Calculated properties

## tetragonal FeIr3 (P4/mmm)
DFT-r2SCAN results
spin polarization of the current (negative for minority spin): 0.0 %
ħω_p (minimum over directions): 4.50 eV
largest principal value of the plasma frequency tensor: 5.84 eV
product of bulk resistivity and electron mean free path: 8.3 10⁻¹⁶ Ω m²
resistivity × electron MFP, best axis: 7.4 10⁻¹⁶ Ω m²
ρ0λ along the worst transport axis: 11.1 10⁻¹⁶ Ω m²

## triclinic Nb3Co2Rh4B6 (P1)
DFT-r2SCAN results
spin polarization of the current (negative for minority spin): -2 %
ħω_p (minimum over directions): 1.53 eV
largest principal value of the plasma frequency tensor: 1.80 eV
product of bulk resistivity and electron mean free path: 37.2 10⁻¹⁶ Ω m²
resistivity × electron MFP, best axis: 33.9 10⁻¹⁶ Ω m²
ρ0λ along the worst transport axis: 40.9 10⁻¹⁶ Ω m²

## Hf2CSb2 (P-3m1)
r2SCAN+rVV10 results
spin polarization of the current (negative for minority spin): 0.0 %
rms Fermi velocity: 9.43 10⁵ m/s
ħω_p (minimum over directions): 1.06 eV
product of bulk resistivity and electron mean free path: 16.5 10⁻¹⁶ Ω m²
resistivity × electron MFP, best axis: 11.3 10⁻¹⁶ Ω m²
ρ0λ along the worst transport axis: 242.5 10⁻¹⁶ Ω m²

## orthorhombic TaW2MoB4 (Pmm2)
DFT-r2SCAN results
spin polarization of the current (negative for minority spin): 0.0 %
ħω_p (minimum over directions): 5.65 eV
largest principal value of the plasma frequency tensor: 6.71 eV
product of bulk resistivity and electron mean free path: 9.7 10⁻¹⁶ Ω m²
resistivity × electron MFP, best axis: 7.4 10⁻¹⁶ Ω m²
ρ0λ along the worst transport axis: 11.9 10⁻¹⁶ Ω m²

## BaRhH2 (P3121)
r2SCAN+rVV10 results
spin polarization of the current (negative for minority spin): 0.0 %
rms Fermi velocity: 4.91 10⁵ m/s
ħω_p (minimum over directions): 3.81 eV
product of bulk resistivity and electron mean free path: 16.4 10⁻¹⁶ Ω m²
resistivity × electron MFP, best axis: 15.5 10⁻¹⁶ Ω m²
ρ0λ along the worst transport axis: 16.8 10⁻¹⁶ Ω m²

## orthorhombic ScZr (Pmma)
r2SCAN+rVV10 results
spin polarization of the current (negative for minority spin): 0.0 %
rms Fermi velocity: 2.60 10⁵ m/s
ħω_p (minimum over directions): 2.85 eV
product of bulk resistivity and electron mean free path: 14.0 10⁻¹⁶ Ω m²
resistivity × electron MFP, best axis: 10.2 10⁻¹⁶ Ω m²
ρ0λ along the worst transport axis: 20.6 10⁻¹⁶ Ω m²

## trigonal NaCa3N (P3m1)
DFT-PBEsol results
spin polarization of the current (negative for minority spin): 0.0 %

## orthorhombic SrTe2Cl (Cmcm)
r2SCAN+rVV10 results
spin polarization of the current (negative for minority spin): 0.0 %
rms Fermi velocity: 17.18 10⁵ m/s
ħω_p (minimum over directions): 0.10 eV
product of bulk resistivity and electron mean free path: 20.1 10⁻¹⁶ Ω m²
resistivity × electron MFP, best axis: 13.3 10⁻¹⁶ Ω m²
largest principal value of the plasma frequency tensor: 7.98 eV

## tetragonal TaNb4Te4 (I4/m)
DFT-r2SCAN results
spin polarization of the current (negative for minority spin): 0.0 %
ħω_p (minimum over directions): 1.02 eV
largest principal value of the plasma frequency tensor: 1.73 eV
product of bulk resistivity and electron mean free path: 73.5 10⁻¹⁶ Ω m²
resistivity × electron MFP, best axis: 41.6 10⁻¹⁶ Ω m²
ρ0λ along the worst transport axis: 119.0 10⁻¹⁶ Ω m²

## trigonal PtCu2Au7AlO2 (P3m1)
r2SCAN+rVV10 results
spin polarization of the current (negative for minority spin): 0.0 %
rms Fermi velocity: 8.91 10⁵ m/s
ħω_p (minimum over directions): 0.54 eV
product of bulk resistivity and electron mean free path: 13.4 10⁻¹⁶ Ω m²
resistivity × electron MFP, best axis: 9.0 10⁻¹⁶ Ω m²
largest principal value of the plasma frequency tensor: 7.21 eV

## orthorhombic BaInGe5 (Cmc21)
r2SCAN+rVV10 results
spin polarization of the current (negative for minority spin): 0.0 %
rms Fermi velocity: 6.78 10⁵ m/s
ħω_p (minimum over directions): 1.29 eV
product of bulk resistivity and electron mean free path: 35.5 10⁻¹⁶ Ω m²
resistivity × electron MFP, best axis: 14.4 10⁻¹⁶ Ω m²
ρ0λ along the worst transport axis: 151.9 10⁻¹⁶ Ω m²

## monoclinic TaSe2S (P21/m)
r2SCAN+rVV10 results
spin polarization of the current (negative for minority spin): 0.0 %
rms Fermi velocity: 8.86 10⁵ m/s
ħω_p (minimum over directions): 1.60 eV
product of bulk resistivity and electron mean free path: 19.4 10⁻¹⁶ Ω m²
resistivity × electron MFP, best axis: 10.3 10⁻¹⁶ Ω m²
ρ0λ along the worst transport axis: 91.3 10⁻¹⁶ Ω m²

## hexagonal BaW3P3 (P63/m)
DFT-r2SCAN results
spin polarization of the current (negative for minority spin): 0.0 %
ħω_p (minimum over directions): 1.43 eV
largest principal value of the plasma frequency tensor: 2.55 eV
product of bulk resistivity and electron mean free path: 30.8 10⁻¹⁶ Ω m²
resistivity × electron MFP, best axis: 18.5 10⁻¹⁶ Ω m²
ρ0λ along the worst transport axis: 46.1 10⁻¹⁶ Ω m²

## tetragonal BaMg4Ge3 (P4/mmm)
DFT-r2SCAN results
spin polarization of the current (negative for minority spin): 0.0 %
ħω_p (minimum over directions): 1.01 eV
largest principal value of the plasma frequency tensor: 1.08 eV
product of bulk resistivity and electron mean free path: 174.9 10⁻¹⁶ Ω m²
resistivity × electron MFP, best axis: 167.3 10⁻¹⁶ Ω m²
ρ0λ along the worst transport axis: 192.2 10⁻¹⁶ Ω m²

## tetragonal Ta2RePd2 (I4/mmm)
DFT-r2SCAN results
spin polarization of the current (negative for minority spin): 0.0 %
ħω_p (minimum over directions): 2.96 eV
largest principal value of the plasma frequency tensor: 4.51 eV
product of bulk resistivity and electron mean free path: 13.7 10⁻¹⁶ Ω m²
resistivity × electron MFP, best axis: 11.3 10⁻¹⁶ Ω m²
ρ0λ along the worst transport axis: 23.7 10⁻¹⁶ Ω m²

## trigonal Sr4IrPt3 (P-3m1)
r2SCAN+rVV10 results
spin polarization of the current (negative for minority spin): 0.0 %
rms Fermi velocity: 4.58 10⁵ m/s
ħω_p (minimum over directions): 2.13 eV
product of bulk resistivity and electron mean free path: 26.9 10⁻¹⁶ Ω m²
resistivity × electron MFP, best axis: 14.1 10⁻¹⁶ Ω m²
ρ0λ along the worst transport axis: 49.6 10⁻¹⁶ Ω m²